According to r²SCAN ΔSCF on r²SCAN+rVV10 geometries, a B atom (in BCl2; bonded to 2 Cl, and to Si of the surface) of the adsorbed product of the step Si-H* + BCl3 → Si-BCl2* + HCl on Si0.5Ge0.5(100)-(2×1), with one H on each dimer atom (coverage 0.82 per nm²) (remark: its lab check passed, but had no case like this; one random arrangement of the alloy; the product may have lower forms; less sure, as electrons probably drifted into a level that the hole pulls down) has a core-level B 1s binding energy (from the vacuum level of the adsorbate-free surface, calibrated to one measured line) of 195.62 eV.